First-principles data

HISS gives a near-interface O vacancy in polar-face SiO2/4H-SiC interface model 3 (4.4 Å into amorphous SiO2 from interface 2 (C face, (000-1), of 4H-SiC), site bonded to 2 Si) (remark: one site in one model; shallow levels aren't counted) a lowest-energy charge state throughout the 4H-SiC gap of 0.00 e.